Calculated properties

Crystal  Symmetry  Case  Functional  Remark  Result
a-HfO₂ with OH coverage of 6.7 nm⁻²  -  Hf atom (in C12H33HfN4; bonded to 4 N, and to 2 O of the surface) of reacted Hf(NEtMe)4 (turned into C12H33HfN4 (with H from the slab, on O)), surface coverage 0.42 nm⁻²  r²SCAN on r²SCAN+rVV10 geometries  one small patch, and a learned potential made the glass; other products may be lower  Bader charge of Hf (ground state) 2.47 e; Bader charge of Hf (with the core hole, counting its charge) 2.49 e; adsorbate's gain of Bader electrons with the core hole (which overstates the charge transfer) 0.20
aqueous cleavage of the Si-Si bond of Si(OH)F-Si on an edge of a ten-atom silicon cage capped with H, as on a (100) face (a cluster model of silicon), by HF with H₃O⁺  -  explicit solvation by 3 extra waters, 1 molar etchant in preassociated form, associative channel  ωB97M-V/SMD//B3LYP-D4  this method missed its lab check  Gibbs energy of the reactant complex relative to the separated reactants (25 °C) 23.5 kJ/mol; Gibbs energy of the first transition state relative to the separated reactants (Si-F forms and H transfer, 25 °C) 51.2 kJ/mol; Gibbs energy of the first intermediate relative to the separated reactants (adduct, 25 °C) 30.3 kJ/mol; Gibbs energy of the second transition state relative to the separated reactants (Si-Si breaks and H transfer, 25 °C) 81.7 kJ/mol; Gibbs energy of the second intermediate relative to the separated reactants (with the bond broken and a new group on the center, 25 °C) 71.8 kJ/mol; Gibbs energy of the product complex relative to the separated reactants (25 °C) -87.2 kJ/mol
an extra Rh atom in amorphous Ge2As3Se5  -  charge 0, mean over cells' lowest sites  HSE06 on r²SCAN geometries  not checked against measurements; a learned potential made the glass; charge or spin leaves the guest in some cells; the guest binds to a flaw of the glass in some cells; the glass settled further in some cells  solution energy (against a free Rh atom) -4.74 eV
a-InGaZnO₄ (low density, 5.53 g/cc)  -  O atom (neighbours In at 2.08 Å (which has 6 O), In at 2.12 Å (5 O), In at 2.22 Å (6 O)), no defects, quench #5, broadening = 1 eV, energy calibrated to expt. ZnO peak  LAK with a full core hole on r²SCAN geometries  not checked against measurements; a learned potential made the glass  peak cross-section of the O K-edge absorption (1st of 3 peaks) 1.12 Mb; peak cross-section of the O K-edge absorption (2nd of 3 peaks) 0.74 Mb; peak cross-section of the O K-edge absorption (3rd of 3 peaks) 0.43 Mb
cubic Sc₂O₃  -  cobalt atom occupying a scandium lattice site, 8a site, CN = 6 (O), d_avg = 2.12 Å  DD-RSH-CAM  this method missed its lab check on levels  zero phonon line (electron capture at charge 0) 4.30 eV; relaxation energy (electron capture at charge 0) 1.25 eV; mean phonon energy (electron capture at charge 0) 73 meV; lower bound on the Huang Rhys factor (electron capture at charge 0) 17.1; classical barrier to nonradiative capture (electron capture at charge 0) 1.86 eV; emission peak if radiative (electron capture at charge 0) 3.05 eV
TiN(001)/m-HfO₂(010)/TiN(001) stack  -  N atom (bonded to 5 Ti at 2.10 to 2.18 Å and 1 Hf at 2.17 Å; 3.0 Å from the defect's centre; in the electrode's outer plane) at an N vacancy (in the electrode's outer plane) in a stack  r²SCAN ΔSCF  atoms' shifts narrowly missed their lab check; one small model of the interface; the stack has a lower, rebuilt form  core-level N 1s binding-energy shift (relative to the same atom without the defect) 0.20 eV
polar o-phase (Pca21) ZrO₂ containing uncompensated O vacancies at a site concentration of 3.12%  -  +2% biaxially strained (001) film, modeled with a cell of Zr₃₂O₆₂  r²SCAN+rVV10  -  mean Bader charge of Zr 2.62 e
a-InGaZnO (In:Ga:Zn = 2:1:1)  -  H atom (neighbours Ga at 1.64 Å (which has 4 O), In at 2.34 Å (2 O); nearest O at 2.60 and 2.64 Å) at an O vacancy with one H 3.7 Å away (charge -1; as H on metal; the missing O was bonded to 1 In, 1 Ga and 1 Zn; the metals nearest to the vacant site are In at 2.2 Å, In at 2.6 Å, Ga at 3.3 Å, Zn at 3.6 Å and Ga at 3.8 Å)  HSE06 on r²SCAN geometries  such values missed their lab check, which had only other elements; a learned potential made the glass; it may ionize in a larger cell; metals trap two of the electrons, and in HSE06 such forms are almost never as stable as charge +1; includes a lasting rearrangement of the glass  quadrupole coupling C_Q of ²H 0.061 MHz; field-gradient asymmetry η 0.13
gaseous HfF3(OH)  -  name: trifluoro(hydroxo)hafnium  binary-encounter-Bethe (BEB) theory on G0W0 levels//ωB97X-D3(BJ)  not checked against measurements  electron-impact ionization rate coefficient (Maxwellian electrons, kT = 2 eV) 4.1e-17 m³/s; electron-impact ionization rate coefficient (Maxwellian electrons, kT = 3 eV) 6e-16 m³/s; electron-impact ionization rate coefficient (Maxwellian electrons, kT = 5 eV) 6e-15 m³/s; electron-impact ionization rate coefficient (Maxwellian electrons, kT = 10 eV) 4.3e-14 m³/s
near-interfacial V_Ge center in an Al₂O₃-on-Ge(001) stack  -  0.6 Å into the Ge from interface 1, the upper (001) face of Ge against Al2O3, at a site bonded to 2 Ge + 2 O, Fermi level at the VBM of Ge, against Ge  HISS  one site in one model; includes a wider rearrangement of the stack; its rebonding leaves an atom further out short of a bond; not converged with the cell's size; not checked against measurements  formation energy (charge 0) 2.16 eV
adsorbate-free Mo(110)  -  band of the symmetric Mo-O stretch of O bonded to three Mo (one mode per cell) at the reacting site after the step OMe* → O* + CH3* (earlier: OMe is adsorbed alone), slab model with a cell area of 1.1 nm²  DFT (PBEsol)  not checked against measurements; the product may have lower forms  infrared intensity (per cell, field normal to the surface) 4.0 km/mol
cassiterite (SnO₂)  -  nitrogen atom occupying an oxygen lattice site paired with an indium atom occupying a tin lattice site, charge +4, C1 symmetry, local vibrational mode: the 3rd highest of 4  HSE06 at r²SCAN's lattice  its lab check passed, but had no case like this; may lie within the host's longitudinal optical band  harmonic wavenumber 840 cm-1
hafnon (HfSiO₄)  -  silicon monovacancy paired with a phosphorus atom occupying a silicon lattice site, charge 0, spin 1/2, about C1 symmetry, nucleus: O with 1 O at 1.31 Å and 2 Hf at 2.18 to 2.29 Å, 1.31 Å from the atom with the most spin  DD-PBE0 on HSE06 geometries  -  isotropic ¹⁷O hyperfine coupling a -27.4 MHz; axial ¹⁷O hyperfine coupling b (A∥ = a + 2b) -47.7 MHz; quadrupole coupling eQVzz/h of ¹⁷O -14.0 MHz; net spin on the atom (in its Voronoi cell) 0.260 electrons
amorphous ternary oxide containing indium and zinc in a mole ratio of 1 to 2  -  O atom (bonded to 2 In and 1 Zn; 3.11 Å from the defect) at an O vacancy holding one H (charge -1; as H on metal; the missing O was bonded to 4 Zn; nearest metals Zn at 1.7 Å, Zn at 1.7 Å, Zn at 1.9 Å, Zn at 2.3 Å and Zn at 3.2 Å)  HSE06 on r²SCAN geometries  such values missed their lab check; a learned potential made the glass; it may ionize in a larger cell; metals trap two of the electrons, and in HSE06 such forms are almost never as stable as charge +1  quadrupole coupling C_Q of ¹⁷O 5.48 MHz
hexagonal Hf  P6₃/mmc, No. 194  fully relaxed (101̄0)[1̄21̄0] shear deformation  DFT (r2SCAN)  not checked against measurements  engineering shear strain at the peak stress 11.2 %
amorphous ternary oxide containing gallium and zinc in a mole ratio of 1 to 1  -  O atom (bonded to 2 Ga and 1 Zn; 3.89 Å from the defect) at interstitial H (charge +1; as a hydroxyl; nearest metals Zn at 2.3 Å, Ga at 2.3 Å, Zn at 2.4 Å, Ga at 2.6 Å and Ga at 2.6 Å)  DFT (r2SCAN)  not checked against measurements; a learned potential made the glass; without the cell's charged background, about 0.2 eV higher per unit of positive charge; with the core hole its sign may differ  initial-state O 1s binding-energy shift (relative to its element's mean in the defect-free film) -0.32 eV; initial-state O 1s binding-energy shift (relative to the same atom without the defect) 0.05 eV
aq. HO₂⁻ oxidation of Ge(SiH₃)(OH)F-SiH₃ (Ge-Si bond, cluster model for SiGe)  -  extra explicit H2O: 3, etchant: 1 mol/L, reaction type: multistep oxidation  ωB97M-V/SMD//B3LYP-D4  this method missed its lab check  electronic energy of the reactant complex relative to the separated reactants -50.1 kJ/mol; electronic energy of the first intermediate relative to the separated reactants (with the bond whole) -83.7 kJ/mol; electronic energy of the second intermediate relative to the separated reactants (with the bond broken and nothing in its place) -96.5 kJ/mol; electronic energy of the third transition state relative to the separated reactants (Ge-O forms, O-O breaks and H transfer) -54.4 kJ/mol; electronic energy of the product complex relative to the separated reactants -555.1 kJ/mol
HfO2 on GaN(0001)  -  Ga atom (bonded to 3 N at 1.99 to 2.00 Å; 0.0 Å from the defect's centre; 0.7 Å into the GaN from the interface at the Ga face (0001) of GaN) at a Ga dangling bond (backed by three N) (charge 0; spin moment 1 μB; 0.7 Å into the GaN from the interface at the Ga face (0001) of GaN) in a stack  r²SCAN ΔSCF on HSE06 geometries  atoms' shifts narrowly missed their lab check; one small model of the interface; the mean of any spin-split line  core-level Ga 2p binding-energy shift (relative to the mean line inside the GaN without the defect) -0.21 eV
hydroxylated bixbyite In₂O₃(111) substrate with 3.4 × 10¹⁴ bridging OH groups/cm²  -  C atom (in C2H6InO; bonded to 3 H and In) of the adsorbed product of the step O-InMe2* + H2O2 → O-InMe(OMe)* + H2O (earlier: InMe3 binds at O-H and loses Me as CH4), surface coverage 0.56 nm⁻²  r²SCAN ΔSCF on r²SCAN+rVV10 geometries  not checked against measurements; the product may have lower forms  core-level C 1s binding-energy shift (relative to C bonded to 3 H and In in gaseous InMe3) -0.62 eV; initial-state part of the C 1s shift (relative to C bonded to 3 H and In in gaseous InMe3) 0.31 eV; final-state (screening) part of the C 1s shift (relative to C bonded to 3 H and In in gaseous InMe3) -0.93 eV
wurtzite AlN  -  zinc atom occupying an aluminum lattice site, charge +1, spin 1, about Cs symmetry, nucleus: Al with 4 N at 1.87 to 1.93 Å, 1.93 Å from the atom with the most spin  r²SCAN on HSE06 geometries  -  quadrupole coupling eQVzz/h of ²⁷Al 6.13 MHz; net spin on the atom (in its Voronoi cell) 0.000 electrons
adsorbate-free Ru(0001)  -  C atom (bonded to H, 2 C and Co; C-C 1.42 to 1.43 Å, C-Co 2.09 Å; one of 5 alike) of intact adsorbed CoCp2, surface coverage 0.99 nm⁻²  PBEsol ΔSCF on r²SCAN+rVV10 geometries  its lab check passed, but had no case like this; may be in another magnetic state; a charge-transfer final state, so the main line may lie higher  core-level C 1s binding energy (from the Fermi level, calibrated to one measured line) 284.65 eV
(0001)-oriented hexagonal La₂O₃ with a hydroxylated surface carrying 10.0 OH sites per nm²  -  O atom (in C3H8AlO2; bonded to C and Al; accepting 2 H bonds from O) of the adsorbed product of the step O-AlMe(OiPr)* + H2O → O-Al(OH)(OiPr)* + CH4 (earlier: AlMe2(OiPr) monomer binds at O-H and loses Me as CH4), surface coverage 0.83 nm⁻²  HSE06 ΔSCF on r²SCAN+rVV10 geometries  its lab check passed, but had no case like this; one of several forms of this termination; the surface is metastable, as it has a lower form; the substrate's O line converged slowly; the product may have lower forms; a little less sure, as it converged slowly  core-level O 1s binding-energy shift (relative to the substrate's own line) 3.13 eV
amorphous In-Ga-Zn oxide (In:Ga:Zn = 1:1:4)  -  O atom (bonded to 1 Ga and 2 Zn; 3.30 Å from the defect) at interstitial H (charge -1; as a hydroxyl; nearest metals Zn at 2.3 Å, Zn at 2.7 Å, Zn at 2.7 Å, Ga at 2.8 Å and In at 2.8 Å)  HSE06 on r²SCAN geometries  such values missed their lab check; a learned potential made the glass; metals trap two of the electrons, and in HSE06 such forms are almost never as stable as charge +1; includes a lasting rearrangement of the glass  quadrupole coupling C_Q of ¹⁷O 4.68 MHz
cubic Zn₄SeS₃  P4̄3m, No. 215  chromium atom occupying a zinc lattice site, ordered structure, atoms exchanged with the bulk elements  r²SCAN with HSE06 band edges  not checked against measurements  formation energy with Fermi level in mid gap 1.05 eV; most stable charge with Fermi level in mid gap 0.00 e